At the WC level, tetragonal MoSiC$_{2}$ (space group #115) (+3% biaxial strain in the (001) plane) shows a near-Fermi-level density of states (DOS, window half-width ≈ 0.2 eV) of 0.652 states/eV per atom and a mean Fermi speed of 3.983 10⁵ m/s.